Within PBE, LaFeO3 (lanthanum ferrite) (R-3c) (at 12 gigapascals) is found to have a net magnetization of 0.5 μB per atom. In experiments on LaFeO3 (orthorhombic perovskite, Pnma) at ambient pressure, the saturation moment per atom is 0.0088 μB (single crystal, in a saturating field, weak ferromagnetic moment of canted antiferromagnet). Within PBE, LiSrTiH6 (F-43m) is found to have a net magnetization of 0.1 μB per atom. Within PBEsol, B20 manganese monosilicide (P213) ((001)-plane biaxial strain: -1%) is found to have a net magnetization of 0.5 μB per atom. When unstrained MnSi (P213) is measured, the saturation moment per atom is 0.2 μB (below Curie temperature). Within r2SCAN, manganite (HMnO2) (at 16 gigapascals) is found to have a net magnetization of 0.0 μB per atom.